* monoclinic F6MgPu (space group C2/m): r²SCAN+U minimum magnesium–fluorine bond distance d_min 1.98 Å, minimum plutonium–fluorine bond distance d_min 2.16 Å
* Cu9Ga2Ge (space group P4/mmm): r2SCAN meta-GGA minimum Cu–Cu interatomic distance 2.58 Å, minimum copper–gallium bond distance d_min 2.58 Å, minimum copper–germanium bond distance d_min 2.59 Å
* rhombohedral I6In2Mg (space group R3): r²SCAN+rVV10 minimum magnesium–iodine bond distance d_min 2.92 Å, minimum indium–iodine bond distance d_min 2.94 Å
* orthorhombic La2MnRu2 (space group Immm): r2SCAN meta-GGA minimum manganese–ruthenium bond distance d_min 2.59 Å, minimum lanthanum–ruthenium bond distance d_min 3.01 Å
* Mg3Si4O10(O2) (space group Cc): r²SCAN+rVV10 minimum O–O interatomic distance 1.59 Å, minimum silicon–oxygen bond distance d_min 1.62 Å, minimum magnesium–oxygen bond distance d_min 1.91 Å
* monoclinic C6H14N8O4 (space group P2_1/c): r²SCAN+rVV10 minimum hydrogen–nitrogen bond distance d_min 1.01 Å, minimum carbon–oxygen bond distance d_min 1.25 Å, minimum carbon–nitrogen bond distance d_min 1.33 Å
* cubic ordered In2.5Al0.5Cl4 (space group F-43m): r²SCAN+rVV10 minimum aluminum–chlorine bond distance d_min 2.14 Å, minimum indium–chlorine bond distance d_min 2.92 Å
* orthorhombic AsPtRb2 (space group Cmcm): r²SCAN+rVV10 minimum platinum–arsenic bond distance d_min 2.43 Å, minimum rubidium–arsenic bond distance d_min 3.45 Å
* tetragonal BNi2RuY (space group P4/mmm): r2SCAN meta-GGA minimum nickel–boron bond distance d_min 2.00 Å, minimum ruthenium–boron bond distance d_min 2.07 Å, minimum yttrium–ruthenium bond distance d_min 2.82 Å
* tetragonal Al2WZn (space group I4/mmm): r2SCAN meta-GGA minimum Al–Al interatomic distance 2.66 Å, minimum tungsten–zinc bond distance d_min 2.66 Å
* Zr3WMn8 (space group P1): r2SCAN meta-GGA minimum Mn–Mn interatomic distance 2.43 Å, minimum tungsten–manganese bond distance d_min 2.79 Å, minimum zirconium–manganese bond distance d_min 2.85 Å
* rhombohedral GeLa2S (space group R-3m): r²SCAN+rVV10 minimum lanthanum–germanium bond distance d_min 3.04 Å, minimum lanthanum–sulfur bond distance d_min 3.05 Å
* V2NiPd9 (space group P4/mmm): r2SCAN meta-GGA minimum vanadium–palladium bond distance d_min 2.67 Å, minimum nickel–palladium bond distance d_min 2.73 Å, minimum Pd–Pd interatomic distance 2.73 Å
* rhombohedral ILi3Ni3O8 (space group R-3m): r²SCAN+U minimum iodine–oxygen bond distance d_min 1.89 Å, minimum nickel–oxygen bond distance d_min 2.03 Å, minimum lithium–oxygen bond distance d_min 2.12 Å
* orthorhombic Ag2Ba7Pd2 (space group Imm2): r2SCAN meta-GGA minimum barium–palladium bond distance d_min 3.30 Å, minimum barium–silver bond distance d_min 3.44 Å
* ScZr5In2 (space group Pbam): r2SCAN meta-GGA minimum scandium–indium bond distance d_min 3.12 Å, minimum Zr–Zr interatomic distance 3.14 Å